Simulation summary

* hexagonal CeLaBr6 (P-6), -1% strain applied along the [11-20] axis: PBE calculated band gap 0.00 eV
* orthorhombic SnWSe4 (Pmn2_1), at the lattice parameters of WSnS4: rev-vdW-DF2 calculated band gap 0.00 eV
* InGaO3 (C2/m): HSE06@PBE calculated band gap 3.10 eV; vs lab value: band gap 3.3 eV (β-Ga2O3 type, approximate)
* rhombohedral ZrBi2PbO6 (R3): LDA calculated band gap 2.07 eV